Simulation summary

Q: What does r2SCAN give for the 12 O atoms (those within 4 Å of the defect) at an O vacancy (charge +2; the missing O was bonded to 3 In; nearest metals In at 2.2 Å, In at 2.9 Å, In at 3.0 Å, Zn at 3.1 Å and Ga at 3.6 Å) in amorphous mixed oxide of indium, gallium and zinc in the atomic proportions 2:1:2 (remark: not checked against measurements; a learned potential made the glass; without the cell's charged background, about 0.2 eV higher per unit of positive charge)?
A: The average O 1s XPS binding-energy shift (initial-state approximation, referenced to the same atoms without the defect) is 0.08 eV.

Task: estimate the r2SCAN on r2SCAN+rVV10 geometries result for the reaction Si-O + HF → Si-F + H-O of one molecule with one Si-O bond in densified SiO2 glass (at one 1.62 Å bond picked as typical, with the attacked Si bonded to 4 O, and the leaving O to 2 Si at an angle of 139° to the bond) (remark: barely checked against measurements; the glass is a bond-switching model; probably about 0.2 eV too low, to judge by coupled cluster on molecules; the attacked bond doesn't fully break).
Answer: transition state energy ETS (referenced to the free gas and pristine glass) 1.21 eV and reaction barrier measured from the molecule's most stable state beside the bond 1.12 eV

Task: estimate the harmonic transition-state theory on optB88-vdW//rev-vdW-DF2 result for the elementary step TiF4* + AlI3* → AlFI3* + TiF3* on Al-terminated Al3Ti(110) (remark: the same calculation in rev-vdW-DF2 missed its lab check on barriers; only an estimate, as no saddle converged; further bonds break past the saddle).
Answer: log10 of the forward rate coefficient in s⁻¹ per surface site at 200 °C, for unit coverages of the reactants -11.3, log10 of the forward rate coefficient in s⁻¹ per surface site at 300 °C, for unit coverages of the reactants -7.0, log10 of the forward rate coefficient in s⁻¹ per surface site at 400 °C, for unit coverages of the reactants -4.0 and log10 kb (s⁻¹ per site, unit coverages) at 300 °C 3.0

Q: What does LDA give for magnesium-doped zinc blende ZnO, 41.7 at.% on the cation sublattice (stress-free, one quasi-random Zn28Mg20O48 cell) (remark: not checked against measurements)?
A: The a-axis lattice constant is 4.499 Å.

Task: estimate the harmonic transition-state theory on r2SCAN+rVV10//rev-vdW-DF2 result for the surface reaction CH3CCH2* + O* ⟶ CH3CCH* + OH* on the W(110) slab (remark: the same calculation in rev-vdW-DF2 missed its lab check on barriers; a lower path, on which other bonds change too, may exist).
Answer: log10 of the forward rate coefficient in s⁻¹ per surface site at 200 °C, for unit coverages of the reactants -1.1, log10 of the forward rate coefficient in s⁻¹ per surface site at 300 °C, for unit coverages of the reactants 1.4, log10 of the forward rate coefficient in s⁻¹ per surface site at 400 °C, for unit coverages of the reactants 3.2 and log10 kb (s⁻¹ per site, unit coverages) at 300 °C 0.1

Q: What does ωB97X-D3(BJ) give for the gas-phase abstraction Ga(C2H5)3 + OH → Ga(C2H4)(C2H5)2 + H2O?
A: The ΔS‡(298 K, 1 bar) relative to separated reactants on the doublet surface is -153.0 J/(mol K) and the ΔZPE‡ (doublet, relative to separated reactants) is -0.7 kJ/mol.

Q: What does r2SCAN+rVV10 on r2SCAN geometries give for Ga interstitial in a-SiO2 (charge +1, mean over cells) (remark: the same calculation in r2SCAN missed its lab check; a learned potential made the glass)?
A: The diffusion barrier for 10 Å of travel starting at the global-minimum site is 0.60 eV.

Task: estimate the r2SCAN result for an O atom (neighbours Ga at 1.87 Å (which has 4 O), Zn at 1.93 Å (3 O), Zn at 2.00 Å (3 O), Zn at 2.11 Å (4 O); 2.87 Å from the defect) at an O vacancy (charge +1; the missing O was bonded to 4 Zn; nearest metals Zn at 1.8 Å, Zn at 2.1 Å, Zn at 2.3 Å, Zn at 2.5 Å and Zn at 3.4 Å) in amorphous Ga-Zn oxide (Ga:Zn = 1:5) (remark: not checked against measurements; a learned potential made the glass; this form is never the stable one in HSE06).
Answer: isotropic ¹⁷O hyperfine constant a_iso -76.0 MHz, principal ¹⁷O HFCC (smallest in magnitude) -65.0 MHz, intermediate-magnitude principal component of the oxygen-17 hyperfine interaction -66.0 MHz and largest-magnitude principal component of the oxygen-17 hyperfine interaction -96.0 MHz

Q: What does r2SCAN give for an O atom (bonded to 1 Ga and 3 Zn; 2.90 Å from the defect) at an O vacancy holding one H (charge +1; as H on metal; the missing O was bonded to 2 Ga and 1 Zn; nearest metals Ga at 1.8 Å, Ga at 1.9 Å, Zn at 2.6 Å, Zn at 3.0 Å and Zn at 3.2 Å) in a-InGaZnO4 (low density, 5.24 g/cc) (remark: such values missed their lab check; a learned potential made the glass)?
A: The ¹⁷O quadrupolar coupling constant C_Q is 2.44 MHz and the quadrupolar asymmetry is 0.45.

Task: estimate the r2SCAN+rVV10 result for the reaction O(g) → O(surface) on 4H-SiC(0001), with one H on each top Si atom, after adsorbing 24.4 O per nm² (0.98 nm² cell) (remark: this method missed its lab check on metals; a rebuilt layer, which a real surface needn't reach; on the hexagonally stacked one of this polytype's two terraces).
Answer: average reaction energy from zero to this coverage -6.59 eV

Q: What does RPBE//rev-vdW-DF2 give for the surface reaction Rh(CH2CHCH2)3_ads → Rh(CH2CHCH2)2_ads + CH2CHCH2_ads at the Al/Rh-terminated (110) surface of RhAl (remark: this method puts whole depositions too far uphill)?
A: The ΔE_rxn (species adsorbed separately) is -1.52 eV.

Q: What does r2SCAN+rVV10 give for acetic acid on the clean NiAl(110) surface (coverage 1.08 per nm², intact) (remark: at best metastable, as a reacted form is lower in r2SCAN+rVV10)?
A: The q_ads (Bader, net) is -0.17 e and the adsorbate-induced work-function shift, Δφ is -1.25 eV.

Task: estimate the B2GP-PLYP-D3(BJ)//ωB97X-D3(BJ) result for the gas-phase dissociative ionization e⁻ + CoF2Cl → CoFCl + F⁺ + 2 e⁻ (remark: not checked against measurements).
Answer: Eth (thermochemical, 0 K) 20.13 eV

Q: What does HISS give for In0.5Ga0.5P coherently strained to GaAs(001) (interface 1) (remark: the alloy is an ordered stand-in; the same calculation in HSE06 missed its lab check)?
A: The valence band offset (VBM of GaAs less that of In0.5Ga0.5P) is 0.38 eV.

Q: What does r2SCAN+rVV10 give for the reaction Si-N + H2O → Si-OH + H-N of one molecule with one Si-N bond in Si-rich a-SiN:H with 13 at.% H (Si52N56H16 model) (at one 1.81 Å bond picked for a low product, with the attacked Si bonded to 1 H, 2 N and 1 Si, and the leaving N to 3 Si at angles of 107° and 133° to the bond, before the molecule comes) (remark: the glass is a bond-switching model)?
A: The q_Bader(attacked Si) is 2.19 e and the Bader effective charge of the departing N atom is -2.30 e.

Task: estimate the RPBE//rev-vdW-DF2 result for the reaction Ir(EtCp)(cod)* → Ir(cyclo[CCH2CH2CHCHCH2CH2CH])(EtCp)* + H* on Ir(111) precovered with 1.2 (EtCp) per nm² (1.61 nm² cell, cod: 1,5-cyclooctadiene) (remark: the reactant is unbound in this method, so this means little).
Answer: reaction barrier measured from the adsorbed reactant 1.02 eV